First-principles data

Task: estimate the r2SCAN + T-matrix result for As on N's site in BN (F-43m) (neutral) (remark: not checked against measurements).
Answer: resonant phonon-scattering frequency 8.4 THz

Task: estimate the PBEsol (partly with r2SCAN force constants) + T-matrix result for Cd on Ga's site in zinc-blende GaAs (F-43m) (charge -1) (remark: not checked against measurements; the defect's scattering is probably a little low; a weak resonance can come from the cell's size).
Answer: resonant phonon-scattering frequency 1.5 THz

Q: What does r2SCAN + T-matrix give for a substitutional phosphorus impurity at the aluminum site in aluminum nitride (AlN) (zero net charge) (remark: not checked against measurements)?
A: The resonant phonon-scattering frequency is 4.1 THz.

Task: estimate the HSE06 (partly with r2SCAN force constants) + T-matrix result for cerium on a lattice site in diamond (carbon) (zero net charge) (remark: not checked against measurements; from a small supercell, whose images affect the defect strongly).
Answer: resonant phonon-scattering frequency 4.1 THz

Q: What does HSE06 (partly with r2SCAN force constants) + T-matrix give for H on Sb's site in AlSb (F-43m) (charge -2, H relaxed off the site, like an interstitial beside a vacancy) (remark: not checked against measurements; the defect's scattering is probably a little low; a weak resonance can come from the cell's size; from a small supercell, whose images affect the defect strongly; rough, as an atom is too loosely held to be harmonic)?
A: The resonant phonon-scattering frequency is 0.70 THz.

Q: What does r2SCAN + T-matrix give for Pt on C's site in 3C-SiC (F-43m) (neutral) (remark: not checked against measurements)?
A: The resonant phonon-scattering frequency is 3.2 THz.

Task: estimate the PBEsol (partly with r2SCAN force constants) + T-matrix result for a substitutional lithium impurity at the zinc site in zinc oxide (ZnO) (charge state -1) (remark: not checked against measurements; the defect's scattering is probably a little low; a weak resonance can come from the cell's size).
Answer: resonant phonon-scattering frequency 5.3 THz

Q: What does r2SCAN + T-matrix give for Ti on B's site in cubic BAs (F-43m) (neutral, 1 unpaired electron, Ti relaxed off the site, like an interstitial beside a vacancy) (remark: not checked against measurements; leaves out scattering by the defect's spin or reorientation; rough, as its electronic state depends on the k-points)?
A: The resonant phonon-scattering frequency is 2.6 THz.

Task: estimate the HSE06 (partly with r2SCAN force constants) + T-matrix result for hafnium on a lattice site in germanium (Ge) (neutral, Hf relaxed off-center, resembling a vacancy-interstitial pair) (remark: not checked against measurements; rough, as its electronic state depends on the k-points).
Answer: resonant phonon-scattering frequency 1.2 THz

Task: estimate the HSE06 (partly with r2SCAN force constants) + T-matrix result for a substitutional vanadium impurity at the tin site in rutile tin dioxide (P42/mnm) (charge state +1) (remark: not checked against measurements; the defect's scattering is probably a little low; a weak resonance can come from the cell's size; the change in the bonds probably reaches beyond the atoms calculated; rough, as an atom is too loosely held to be harmonic).
Answer: resonant phonon-scattering frequency 0.83 THz

Task: estimate the r2SCAN + T-matrix result for Ce on Mg's site in MgO (Fm-3m) (charge +2) (remark: not checked against measurements; the defect's scattering is probably a little low; a weak resonance can come from the cell's size).
Answer: resonant phonon-scattering frequency 4.0 THz

Q: What does PBEsol (partly with r2SCAN force constants) + T-matrix give for a substitutional arsenic impurity at the zinc site in rhombohedral indium gallium zinc oxide (ZnInGaO4) (R3m) (ordered model, q = +1) (remark: not checked against measurements; the defect's scattering is probably a little low; a weak resonance can come from the cell's size; the real, disordered material conducts heat much less well; rough, as it relaxed to another structure than r2SCAN's; that move may be an artifact of one k-point)?
A: The resonant phonon-scattering frequency is 1.5 THz.

Task: estimate the PBEsol (partly with r2SCAN force constants) + T-matrix result for a substitutional iron impurity at the silicon site in beta-silicon nitride (q = -2, spin state 2S = 4) (remark: not checked against measurements; the defect's scattering is probably a little low; a weak resonance can come from the cell's size; leaves out scattering by the defect's spin or reorientation; this method makes the pure crystal's conductivity far too high; sensitive to a small gap between the defect's levels).
Answer: resonant phonon-scattering frequency 3.3 THz

Task: estimate the PBEsol (partly with r2SCAN force constants) + T-matrix result for a substitutional molybdenum impurity at the aluminum site in α-alumina (charge state +3) (remark: not checked against measurements; the defect's scattering is probably a little low; a weak resonance can come from the cell's size).
Answer: resonant phonon-scattering frequency 4.0 THz

Q: What does r2SCAN + T-matrix give for Co on Si's site in diamond cubic Si (Fd-3m) (charge -1) (remark: not checked against measurements; rough, as its electronic state depends on the k-points; its structure depends on the supercell's size)?
A: The resonant phonon-scattering frequency is 2.4 THz.

Task: estimate the r2SCAN + T-matrix result for a substitutional tin impurity at the germanium site in zincblende GeSi (F-43m) (ordered host, defect in charge state 0) (remark: not checked against measurements; the real, disordered material conducts heat much less well).
Answer: resonant phonon-scattering frequency 2.4 THz